Computed values

Crystal, Symmetry, System, Method, Result, measured
B19 MoIr, "Pmma, orthorhombic", -, r²SCAN, root mean square Fermi velocity 6.38 10⁵ m/s; ω_p (E ∥ a) 6.63 eV; Drude plasma frequency for E ∥ b 7.34 eV; Drude plasma frequency for E ∥ c 6.56 eV, -
Y3AuAl3, "C2/m, monoclinic", -, PBEsol, G 41 GPa; elastic modulus 104 GPa, -
Li2GeS3(001), "Cc, monoclinic", -, r2SCAN+rVV10, surface energy σ 0.6 J m-2, -
Chevrel-phase Mo3Te4, -, -, r2SCAN+rVV10, density ρ 7.40 g/cc; cohesive energy per atom 4.29 eV atom⁻¹; DOS at E_F 0.37 per eV per atom, -
Nd2PdGe3, "Pmm2, orthorhombic", -, r²SCAN, V/N 22 A^3/atom, -
Cu7Ga, "Fm-3m, cubic", -, r²SCAN, E_f -0.1 eV atom⁻¹, -
La2NiZrO6, "P2_1/c, monoclinic", -, r2SCAN+U, "MFP above which phonons contribute half of κ_L at 300 K from the Boltzmann transport equation with r²SCAN+U 46.5 nm; 4-phonon to total scattering rate ratio τ_4ph⁻¹/τ_tot⁻¹ for heat-carrying modes (phonon BTE, r2SCAN+U, 300 K) 6.0 %", -
Ti5In4Al(111), "P4/mmm, tetragonal", -, r²SCAN, E_vac − E_F 4.0 eV, -
Mn2ZnN, Cmcm, -, r²SCAN, K_0 104 GPa, -
Y3RuO7, "C222_1, orthorhombic", -, Boltzmann equation in r2SCAN, "off-diagonal share of the lattice thermal conductivity at 300 K from r2SCAN Boltzmann transport 33.24 %; mean phonon Γ/ω (r2SCAN, 300 K) 6.5 %", -
P, P63/mmc, -, r2SCAN+D4, density ρ 2.10 g/cc; energy above the convex hull of competing phases 81 meV per atom, "P (white, I-43m): density = 1.823 g/cm³ (given as relative density)"
Ca4YTe5, "I4/mmm, tetragonal", -, r2SCAN+rVV10, density ρ 4.74 g/cc; energy above the convex hull of competing phases 15 meV per atom; cohesive energy per atom 4.41 eV atom⁻¹; DOS at E_F 0.19 per eV per atom, -
RbLiCrO4, "P31c, trigonal", -, HSE06, theoretical direct band gap 4.49 eV, -
MgCr2S4, "Fd-3m, cubic", -, r2SCANh, magnetization M 0.9 μB per atom, -
Cs4Sn2Te7, "C2/c, monoclinic", -, r2SCAN+rVV10, density ρ 4.66 g/cc; energy above the convex hull of competing phases 6 meV per atom; cohesive energy per atom 2.94 eV atom⁻¹, "Cs4Sn2Te7 (monoclinic): density = 4.64 g/cm³ (calculated from lattice parameters, X-ray)"
NiIrSi(110), "Pnma, orthorhombic", without spin polarization, r²SCAN, surface energy σ 2.2 J m-2, -